Computed values

[DFT-LDA] ordered ZnS0.4Se0.2Te0.4 (C222, #21) (remark: doubtful: it includes the strain energy of another functional's geometry): heat of formation = -0.6 eV atom⁻¹
[SevenNet-0 (machine-learned potential)] C14 Laves phase TiCr2: heat of formation = -0.2 eV atom⁻¹
[PET-MAD-S 1.6 (machine-learned potential)] SnGe2 (P-6m2, #187): heat of formation = 0.1 eV atom⁻¹
[GGA-PBE] TiNbSe4 (P-4m2, #115): heat of formation = -0.6 eV atom⁻¹
[optB88-vdW] ordered CdSe0.8Te0.2 (I-4m2, #119): heat of formation = -0.6 eV atom⁻¹
[GGA-PBEsol] ordered Ga0.2Sc0.8N (I4/m, #87): heat of formation = -1.7 eV atom⁻¹
[GGA-PBE] ordered Sn0.125Si0.875 (P-43m, #215): heat of formation = 0.1 eV atom⁻¹
[r²SCAN] TiNbO4 (I-4m2, #119): heat of formation = -3.1 eV atom⁻¹